{"compound": "low-density non-crystalline InGaZnO4 (mass density 5.24 g/cm³)", "system": "Ga atom (bonded to 4 O; 3.50 Å from the defect) at an O vacancy holding one H (charge -1; as H on metal; the missing O was bonded to 2 Ga and 1 Zn; nearest metals Ga at 1.8 Å, Ga at 1.9 Å, Zn at 2.4 Å, Zn at 3.1 Å and Zn at 3.3 Å)", "method": "r²SCAN", "remark": "not checked against measurements; a learned potential made the glass; metals trap two of the electrons, and in HSE06 such forms are almost never as stable as charge +1; without the cell's charged background, about 0.2 eV higher per unit of positive charge; with the core hole its sign may differ", "initial-state ΔBE(Ga 1s) vs. the Ga mean in the defect-free film [eV]": -0.56, "Ga 1s binding energy shift in the initial-state approximation, relative to the same atom without the defect [eV]": 0.24}